crystal	space group	functional	result
luzonite Ga3AlAs4	P-43m	PBEsol, with the gap widened to HSE06's	optical dielectric constant ε∞ with the gap opened to match HSE06 10.4; static dielectric constant with the band gap corrected to the HSE06 value 12.4
Sc₂ZrN₂Se	P3̄m1, no. 164	r2SCAN	average volume per atom 14 Å³ per atom
Gd₃InO₆	R3̄, no. 148	r2SCAN	volumetric mass density 7.53 g/cm³; energy relative to competing phases 8 meV per atom; cohesive energy per atom 6.40 eV atom⁻¹
MnAl₂O₄	Pnma, no. 62	r2SCAN+U	average volume per atom 11 Å³ per atom
TlAgTiTe3	Cmcm	r2SCAN	volumetric mass density 7.22 g/cm³; cohesive energy per atom 3.21 eV atom⁻¹; electronic density of states at the Fermi level N(EF) 0.095 per eV per atom
low-temperature tetragonal La₂NiO₄	-	r2SCAN+U	bulk modulus K 137 GPa
LiCuTiO₃	R3c, no. 161	HSE06	average volume per atom 9 Å³ per atom
SrPa₂B₂O₈	R3̄m, no. 166	HSE06	theoretical band gap 1.5 eV